Within PBEsol, a (110) film of BeFeNiSi (about 8 Å thick) (remark: doubtful) is found to have a workfunction of 5.13 eV.